triclinic TlPS2TeSe [P1, triclinic]; SCAN+rVV10; volume per atom: 28 Å³/atom